Simulation summary

CePd2In (space group P63/mmc), (10-10) surface, 4.0 Å film by PBEsol → average nearest-neighbor distance 2.670 Å, extent of the slab's atomic coordinates along the surface normal 2.326 Å, minimum distance between any two atoms 2.658 Å
YSiTe3 (space group #162), freestanding sheet, N = 3 layers by HISS → calculated electronic band gap 1.83 eV
La2SbTe3 (space group P4/nmm), P substituting for Te (site 1 of 3), 4.17% P by AM05 → D(E) averaged from about 0.4 eV below to about 0.4 eV above EF 0.226 states/eV per atom
Y2PtTe (yttrium platinum telluride) (space group #160), (11-20) facet, 10.3 Å thick by HSE06 → calculated electronic band gap 0.00 eV
Ba2CuP2O8 (space group #12) by HSE06 (remark: not the ground state) → calculated electronic band gap 3.65 eV
Cu2HgSnTe4 (space group I-42m), Zn substituting for Cu, 1 in 8 by HSE06 → calculated largest Eg near the Fermi energy 0.325 eV, calculated gap between the highest occupied and lowest unoccupied levels 0.000 eV
SrRhSn (space group P4/nmm), (100) surface, 9.0 Å film by r2SCAN → work function φ 3.10 eV
BaCu2O2 (space group I41/amd), Rh substituting for Cu, 1 in 12 by r2SCAN → net spin magnetization integrated over the cell 2 μB, largest single-site spin moment (m_max) 1.141 μB
Ir-Co-Cu-Al compound IrCoCuAl (space group #216) by PBEsol → minimum optical phonon frequency ω_min at the Γ point (imaginary modes negative) 166.5 cm⁻¹
RbKAuSb (rubidium potassium gold antimonide) (space group #38) by r2SCAN+D3(BJ) → calculated largest Eg near the Fermi energy 1.264 eV, calculated gap between the highest occupied and lowest unoccupied levels 1.264 eV
La6ZnIn (space group I4/mmm) by r2SCAN → formation energy -0.23 eV per atom
ordered Sn0.375Ge0.625 (space group #42), substitutional Sb on the Ge site (site 2 of 3), 1-in-20 replacement by r2SCAN → D(E) averaged from about 0.4 eV below to about 0.4 eV above EF 0.135 states/eV per atom
ordered ZnS0.75Te0.25 (space group #115), neutral Zn antisite on the Te site, 32-atom supercell, elemental reference states by r2SCAN (remark: doubtful: it includes the strain energy of another functional's geometry) → formation energy 2.73 eV
Nb-Rh-Pt-Pd compound NbRhPtPd (space group #119), neutral Nb antisite on the Pd site, 32-atom host supercell by HSEsol → D(E) averaged from about 0.4 eV below to about 0.4 eV above EF 0.421 states/eV per atom
Rb2TeCl6 (space group #87), substitutional In on the Te site, 1-in-4 replacement by PBEsol (remark: doubtful) → net spin magnetization integrated over the cell 0.218 μB, largest single-site spin moment (m_max) 0.014 μB
TiZr2TaSe8 (titanium zirconium tantalum selenide) (space group #10) by rVV10 → calculated electronic band gap 0.00 eV
Mn2SCl2 (space group #12), substitutional Fe on the Mn site, 1-in-12 replacement by r2SCAN+rVV10 → calculated largest Eg near the Fermi energy 1.058 eV, calculated gap between the highest occupied and lowest unoccupied levels 1.058 eV
SrPd2Si2 (strontium palladium silicide) (space group #139), (1 0 0) facet, 8.5 Å thick by PBEsol → E_surf 1.17 J/m2
TaRhNi2 (space group Amm2), neutral Ni vacancy (site 1 of 3), 32-atom cell by r2SCAN → mean outward NN displacement Δr around the defect -0.008 Å, max. displacement of host atoms 0.085 Å
In2GaAl4P7 (indium gallium aluminum phosphide) (space group #44), substitutional Tl on the In site, 1-in-4 replacement by PBEsol → energy of substitution 0.89 eV
Ti-Cu compound TiCu2 (space group #191), substitutional Zr on the Ti site, 1-in-9 replacement by vdW-DF3-opt1 → D(E) averaged from about 0.4 eV below to about 0.4 eV above EF 0.688 states/eV per atom
IrP2 (space group P21/c), (010) surface, 8.7 Å film by rev-vdW-DF2 (remark: doubtful: it includes the strain energy of another functional's geometry) → E_surf 2.07 J/m2
Heusler ScAu2Al by r2SCAN → D(E) averaged from about 0.2 eV below to about 0.2 eV above EF 0.426 states/eV per atom, average band velocity magnitude at EF 7.380 10⁵ m/s
Sr2Rh3Sb4 (space group Fmmm), (001) surface, 13.3 Å film by r2SCAN → work function φ 3.60 eV
CdS (cadmium sulfide) (space group #136), (1 1 0) facet, 12.5 Å thick by HSE06 → IP 5.04 eV [observed: CdS (phase not stated): ionisation energy = 6.7 eV (single crystal, (110) face, 1x1 surface)]
ordered Cd0.25Zn0.75S0.75Te0.25 (space group #156) by HSE12s → calculated gap between the highest occupied and lowest unoccupied levels 0.058 eV
TaMo3S7Se (space group #156), substitutional P on the Se site, 1-in-4 replacement by rVV10 → D(E) averaged from about 0.4 eV below to about 0.4 eV above EF 0.309 states/eV per atom
Hf-Zr-Mo-Zn compound HfZrMoZn (space group #99), (1 1 0) facet, 9.5 Å thick by HSE12+SOC → D(E) averaged from about 0.2 eV below to about 0.2 eV above EF 0.624 states/eV per atom
Pb4SnTe5 (space group Immm), (100) surface, 9.1 Å film by HSE06 → calculated electronic band gap 1.22 eV [observed: Pb0.8Sn0.2Te (alloy, Fm-3m): band gap = 0.21 eV (300 K, p-type, electrolyte contact, near-surface region, capacitance-voltage extrapolation)]
HfTi9Ge6 (space group P312), neutral Ti vacancy (site 4 of 4), 32-atom cell by optB86b-vdW → D(E) averaged from about 0.4 eV below to about 0.4 eV above EF 0.800 states/eV per atom
IrB3 (iridium boride) (space group #187), (11-20) facet, 4.4 Å thick by r2SCAN → E_surf 2.11 J/m2
Sc-Pd-Ga compound ScPdGa5 (space group #123), neutral Sc antisite on the Pd site, 28-atom supercell, elemental reference states by PBEsol → formation energy 2.08 eV